First-principles data

1. Ba2ZnBiSb (Cmc21): r²SCAN+rVV10 average volume per atom 36.8 Å³ per atom
2. VFeCo intermetallic (I4mm, #107): r²SCAN principal EFG component V_zz at the Co site -2.01 ×10²¹ V/m², η_Q(Co) 0.00, Co quadrupolar coupling magnitude 20.4 MHz, maximum cobalt nuclear quadrupole resonance (NQR) frequency 4.37 MHz
3. Eu4N2HBr (R-3m, #166): r²SCAN Re ε_r at 633 nm wavelength 4.5, imaginary part of the relative permittivity at 633 nm 1.8
4. copper gold silicide Cu5Au6Si (Immm, #71): r²SCAN ω_p 6.76 eV, r.m.s. Fermi speed 9.53 ×10⁵ m/s, product of electrical resistivity ρ and carrier mean free path λ 10.6 ×10⁻¹⁶ Ω m², ω_p,min 6.29 eV, ω_p,max 7.02 eV, ρλ along the most favorable axis 9.85 ×10⁻¹⁶ Ω m²
5. Sr4Sb2N (I4/mmm, #139): r²SCAN+rVV10 mean Bader atomic volume of strontium 20.5 Å^3, mean Bader atomic volume of antimony 57.3 Å^3, mean Bader atomic volume of nitrogen 19.5 Å^3
6. cesium copper scandium iodide Cs2CuScI6 (Fm-3m, #225): r²SCAN + SOC electronic band gap at the r2SCAN+SOC level 1.67 eV
7. TlAlCl4 (Pnma): r²SCAN+rVV10 principal EFG component V_zz at the Tl site -6.97 ×10²¹ V/m², η_Q(Tl) 0.19, principal EFG component V_zz at the Al site -0.28 ×10²¹ V/m², η_Q(Al) 0.35, Al quadrupolar coupling magnitude 0.997 MHz, maximum aluminum nuclear quadrupole resonance (NQR) frequency 0.292 MHz
8. MnCuAuZn intermetallic (F-43m, #216): r²SCAN net spin moment 1.01 Bohr magnetons per atom
9. AuGeS (Pca21, #29): r²SCAN mean Bader atomic volume of gold 21.4 Å^3, mean Bader atomic volume of germanium 16.4 Å^3, mean Bader atomic volume of sulfur 21.3 Å^3
10. sodium yttrium scandium selenide Na3Y2ScSe6 (C2/m, #12): r²SCAN+rVV10 Y 4d PDOS per atom integrated over occupied states 1.8, Sc 3d PDOS per atom integrated over occupied states 1.6, Se 4p PDOS per atom integrated over occupied states 4.9, band center ε_4p − E_VBM of occupied Se states -1.81 eV
11. Zr6WRh5 intermetallic (Immm, #71): r²SCAN Bader partial charge averaged over Zr sites 1.51 e, Bader partial charge averaged over W sites -1.32 e, Bader partial charge averaged over Rh sites -1.55 e
12. Rb2Li2PuO6 (R-3m): r²SCAN mean Bader atomic volume of rubidium 24.8 Å^3, mean Bader atomic volume of lithium 3.5 Å^3, mean Bader atomic volume of plutonium 12.3 Å^3, mean Bader atomic volume of oxygen 17.4 Å^3
13. Sr2Ca2CoFe3O12 (Pm, #6): r²SCAN+U closest Co–O contact distance 1.81 angstrom, closest Fe–O contact distance 1.86 angstrom, closest Ca–O contact distance 2.34 angstrom, closest Sr–O contact distance 2.50 angstrom
14. Sc2Ag2Al intermetallic (Cmmm, #65): r²SCAN average volume per atom 19.3 Å³ per atom
15. SmZnPO (R-3m): r²SCAN (remark: 4f levels left out) band gap pressure coefficient 13.4 meV/GPa, theoretical hydrostatic deformation potential of the gap (dE_g/dlnV) -1.43 eV, theoretical a_V (lowest direct gap) -1.92 eV, bulk modulus B 107 GPa
16. lanthanum magnesium telluride La2MgTe4 (I-42d, #122): r²SCAN+rVV10 mass density 6.14 g/cm^3